Computed values

| compound | symmetry | system | method | remark | result |
|---|---|---|---|---|---|
| platinum | Fm-3m | free-standing 1.13 nm thick (111) film, thickness of 5 atomic planes | r2SCAN on rescaled PBEsol geometries | - | N(EF) 2.52 states/(eV atom) |
| amorphous In-Ga-Zn oxide (In:Ga:Zn = 1:4:1) | - | O atom (bonded to 1 In and 2 Ga; 3.78 Å from the defect) at an O vacancy (charge 0; the missing O was bonded to 1 In and 2 Ga; nearest metals Ga at 1.6 Å, Ga at 1.7 Å, In at 2.0 Å, Ga at 3.0 Å and Ga at 3.3 Å) | HSE06 on r2SCAN geometries | such values missed their lab check; a learned potential made the glass | ¹⁷O quadrupolar coupling constant C_Q 5.54 MHz |
| amorphous 3:1:2 indium-gallium-zinc oxide | - | In atom (with a share of the trapped electrons; neighbours O at 2.13, 2.16, 2.23 and 2.34 Å; nearest metal Ga at 2.55 Å; 1.88 Å from the defect) at an O vacancy (charge 0; the missing O was bonded to 1 In, 1 Ga and 2 Zn; nearest metals Ga at 1.7 Å, In at 1.9 Å, Zn at 2.4 Å, Zn at 2.9 Å and Zn at 2.9 Å) | HSE06 on r2SCAN geometries | such values missed their lab check, which had only other elements; a learned potential made the glass; includes a lasting rearrangement of the glass; the sign means little, as η is near 1 | C_Q (e²qQ/h) of ¹¹⁵In 377 MHz; quadrupolar asymmetry parameter ηQ 0.90 |
| (100)-oriented Rh2Si surface | Pnma | outer planes as cut: Rh/Rh/Rh/Si at depths of 0.0/0.3/1.0/1.3 Å, axes: 5.5 × 3.9 × 7.4 Å | rev-vdW-DF2 | not checked against measurements | vacuum work function 4.6 eV |